near-interfacial V_O defect containing 2 added H atoms, a-HfO$_{2}$ on a-InGa$_{3}$Zn$_{2}$O$_{8}$, distance from interface 1 into the amorphous HfO$_{2}$: 0.2 Å; DFT (r2SCAN) (remark: one site in one model; includes a wider rearrangement of the stack; a lower structure may be missing; the passivant doesn't stay bonded at the defect; not checked against measurements); binding energy, positive = bound, referenced to 2 separate H interstitial atoms 3.8 Å into the amorphous HfO$_{2}$, at E$_{F}$ = E$_{V}$(a-InGa$_{3}$Zn$_{2}$O$_{8}$) -0.67 eV; binding energy relative to 2 separated H interstitials 3.8 Å deep in amorphous HfO$_{2}$ (positive for binding), with the Fermi level at the a-InGa$_{3}$Zn$_{2}$O$_{8}$ midgap -0.67 eV; energy gained by binding 2 separate interstitial H atoms from 3.8 Å into a-HfO$_{2}$ (positive if bound), E$_{F}$ at the bottom of the a-InGa$_{3}$Zn$_{2}$O$_{8}$ conduction band -0.67 eV